With r2SCAN+rVV10, we obtain for Y3O3(O2)2 (space group Cm) a ρ of 4.80 g cm⁻³, a decomposition energy (negative if stable) of 119 meV/atom and a cohesive energy of 6.15 eV per atom. Calculations on arsenopyrite-type RuSbS with r2SCAN+rVV10 yield a ρ of 7.70 g cm⁻³, a decomposition energy (negative if stable) of -36 meV/atom and a cohesive energy of 4.74 eV per atom. Experimentally, it has a density of 7.76 g/cm³ (arsenopyrite type, 298 K, X-ray density). With r2SCAN+U, we obtain for NiVO$_{3}$ (space group P$\bar{1}$, triclinic) a ρ of 5.33 g cm⁻³ and a decomposition energy (negative if stable) of 12 meV/atom. With r²SCAN, we obtain for TlBa$_{2}$TaNb$_{2}$O$_{10}$ (space group Pmma, orthorhombic) a ρ of 6.76 g cm⁻³, a decomposition energy (negative if stable) of 13 meV/atom and a cohesive energy of 6.41 eV per atom.